Compound; System; Functional; Remark; Energy of the +1/-1 charge transition level above the valence-band maximum of germanium [eV]; E_C − E_t (+1/-1, Ge) [eV]; ε(+1/-1) − E_VBM, a-Al₂O₃ [eV]; Depth of the (+1/-1) defect level below the conduction band edge of amorphous Al₂O₃ [eV]
interstitial H in the Al₂O₃/Ge(001) interface region; 0.5 Å into the amorphous Al2O3 from interface 2, the lower (001) face of Ge against Al2O3, bonded to 1 O at charge +1, bonded to 1 O at charge -1; HSE06; "one site in one model; the H stays a proton, with its electrons on the stack's own atoms; not converged with the cell's size; this method missed its lab check"; 0.64; 0.02; 2.90; 2.54